## Mo6PtAl (Pm-3, #200), Cu dopant on a Pt site, 1 out of 4
r²SCAN results
substitution energy: 1.4 eV

## ZrMoN2(11-20) surface (P-6m2, #187), 6.0 Å thin film
r²SCAN results
surface energy: 1.9 J/m^2

## HfZr2Ti2N5 (Immm)
GGA-PBEsol results
D_calc: 8.093 g/cm³
nearest-neighbor distance averaged over all atoms: 2.183 Å
cell parameter a: 3.120 Å
b-axis lattice constant: 4.426 Å
unit-cell edge length c: 15.65 Å
average bond length from Zr to its 6 closest atoms: 2.241 Å

## Sn3GeHf2N8 (Pm, #6)
PET-OMat-S (machine-learned potential) results
formation enthalpy: -0.4 eV/atom

## LaRhSb (P-62m, #189)
r²SCAN results
near-Fermi-level density of states (DOS, window half-width ≈ 0.4 eV): 0.422 states/eV per atom

## SnPtSe4 (C2/m, #12)
PBE+D3(BJ) results
average volume per atom: 23 Å^3/atom

## Ti2Cu(001) surface (I4/mmm, #139), 5.3 Å thin film
GGA-PBEsol results
computed bandgap: 0.0 eV

## lithium iodide (P63mc, #186), neutral Li interstitial, -1.2% biaxial strain in the (0001) plane, 36-atom supercell
r2SCAN+D3(BJ) results
total spin moment m_s of the cell: 1 μ_B
largest local magnetic moment (spin contribution): 0.071 μ_B